DFT results

magnesium copper silver antimonide Mg₂CuAgSb₂ (space group P4̄m2) by hybrid DFT (HSE06) (remark: doubtful: it includes the strain energy of another functional's geometry) -> enthalpy of mixing ΔH_mix from the F4̄3m end members MgAgSb and MgCuSb 3.554 meV per atom